DFT results

WC predicts that Ta$_{2}$RuCo (P4/mmm) has a density of states within about 0.4 eV of the Fermi level of 0.937 states/eV per atom and a largest spin moment on one atom of 1.173 μB.
PBEsol gives ZrNb$_{2}$MoB$_{4}$ (R$\bar{3}$m) a volume of 12 Å³ per atom.
PBEsol predicts that Cs$_{2}$KRhCl$_{6}$ (Fm$\bar{3}$m) has an energy of formation of -1.5 eV per atom.
PET-OMat-S (machine-learned potential) predicts that Na$_{3}$InCl$_{6}$ (R3) (remark: without LO-TO splitting) has a top optical phonon of 253 cm⁻¹.
HSE03 gives SrYMg$_{4}$Pt$_{2}$ (Amm2) (-1% uniaxial strain along [100]) a volume of 23 Å³ per atom.
r2SCAN gives CsLuCl2Br2 (R3m) (at 0.5 GPa) a change in volume of -1.903 %.
PBEsol predicts that HfAu$_{4}$Zn (C2/m) has an elastic Debye temperature of 211.4 K.
PBEsol+DMFT predicts that FePd2Ni (P2/m) (at 12 GPa) has a largest lasting moment of a d shell in the paramagnet of 2.766 μB and a largest instantaneous moment of a d shell of 2.916 μB.
r2SCAN predicts that ordered Ba$_{0.25}$Sr$_{0.75}$O (Pm$\bar{3}$m) has a volume of 18 Å³ per atom.
HSE06 gives ZrTi3B2 (P-1) (+0.75% biaxial strain in the (100) plane) a calculated band gap of 0.0 eV.
r²SCAN+SOC predicts that Er$_{2}$Pt$_{2}$In (P4/mbm) has a density of states within about 0.2 eV of the Fermi level of 1.225 states/eV per atom, a largest spin moment on one atom of 2.711 μB and a largest orbital moment on one atom, in size of 0.846 μB.
r2SCAN gives MoTi5ZrN7 (R3m) a density of states within about 0.4 eV of the Fermi level of 0.419 states/eV per atom.